crystal, case, method, remark, quadrupole coupling C_Q of ¹⁷O [MHz], field-gradient asymmetry η
InGaZnO4 (amorphous), "O atom (neighbours Ga at 1.89 Å (which has 6 O), In at 2.11 Å (5 O), In at 2.26 Å (4 O); 2.88 Å from the defect) at an O vacancy (charge 0; the missing O was bonded to 2 In and 1 Ga; nearest metals Ga at 1.7 Å, In at 1.9 Å, In at 2.7 Å, In at 3.5 Å and In at 3.6 Å)", LAK on r2SCAN geometries, such values missed their lab check; a learned potential made the glass, 3.70, 0.33